DFT-r2SCAN gives ZrNbCu (#129) a shear modulus of elasticity of 48 GPa and a Young's modulus E of 130 GPa. DFT-r2SCAN predicts that Zr6AlN (#148) has a density of 6.10 g/cm3, a formation energy ΔEcp relative to the most competing phases of 96 meV atom⁻¹, an energy of cohesion of 5.90 eV/atom and a N(EF) of 0.87 per eV per atom. DFT-r2SCAN gives the (001) surface plane of Fe5Zn3 (#65) a surface formation energy of 1.95 J/m2. DFT-r2SCAN predicts that BiTeSe (#12) has a bulk modulus K of 18 GPa. optB86b-vdW gives beta-zirconium nitride chloride a formation enthalpy of -2.05 eV/atom. r2SCAN+rVV10 predicts that BaBi2O4 (C2/m) has a density of 7.80 g/cm3, a formation energy ΔEcp relative to the most competing phases of -11 meV atom⁻¹ and an energy of cohesion of 4.55 eV/atom. r2SCAN+rVV10 predicts that Zr3CBi (#63) has a density of 8.51 g/cm3, a formation energy ΔEcp relative to the most competing phases of -43 meV atom⁻¹, an energy of cohesion of 6.38 eV/atom and a N(EF) of 0.45 per eV per atom. r2SCAN with the RPA's correction predicts that a neutral O vacancy in AlTaO4 (Pbcn) has an O vacancy formation energy with RPA correction of 7.07 eV. G₀W₀@r2SCAN (with r2SCAN's spin-orbit coupling added) gives LiIn5Te8 (P-42m) a computed lowest direct G₀W₀ quasiparticle gap including SOC of 1.42 eV and a computed difference between the direct and fundamental band gaps (G0W0+SOC) of 0.00 eV. r2SCAN+U gives RaMn23F48 (#1) a density of 4.19 g/cm3. DFT-PBEsol predicts that Sc4Sn3 (#220) has a net magnetic moment μ of 0.00 μB per atom. DFT-r2SCAN predicts that the (10-12) surface plane of Zr3SnN2 (#194) has a surface formation energy of 1.58 J/m2. DFT-r2SCAN gives Zr3AlO (#63) a net magnetic moment μ of 0.00 μB per atom. DFT-r2SCAN predicts that the (20-1) surface plane of Li2Sn2S3 (#12) (remark: on (20−1), next to S and Sn) has an energy of dissociatively adsorbed H2 with adjacent fragments, using the r²SCAN functional of 1.10 eV. optB86b-vdW gives Sb2TeS2 (#166) a net magnetic moment μ of 0.00 μB per atom. DFT-r2SCAN predicts that PbPa15N16 (#229) (spin polarization neglected) has a density of 13.23 g/cm3, an energy of cohesion of 7.04 eV/atom and a N(EF) of 0.561 per eV per atom. DFT-r2SCAN gives Cu2HgGeTeS3 (#8) a net magnetic moment μ of 0.00 μB per atom. r2SCAN+rVV10 predicts that the (10-13) surface plane of ZnTe (zinc telluride) (#181) has a surface formation energy of 0.47 J/m2. When ZnTe (F-43m) is measured, the surface energy is 0.56 J/m² ((110) face, fracture energy, fracture experiments). DFT-r2SCAN gives the (100) surface plane of CsBiSiS4 (#14) an ionisation energy of 4.13 eV. r2SCAN+rVV10 gives Sr2Zn3Ge (#25) a formation enthalpy of -0.41 eV/atom. r2SCAN+rVV10 gives In2BiTe (#164) a formation enthalpy of -0.18 eV/atom. DFT-r2SCAN predicts that cubic SrTiO3 (Pm-3m) has a formation enthalpy of -3.45 eV/atom. As measured, it has a formation enthalpy of -1680.7 kJ/mol (298 K). r2SCAN+rVV10 gives interstitial Ag in CdZn4Te4Se (Imm2) (remark: may include the filling of a band) a binding energy of a single interstitial Ag atom of -2.32 eV. DFT-r2SCAN predicts that CaRh6GeBi3 (#187) has a bulk modulus K of 144 GPa.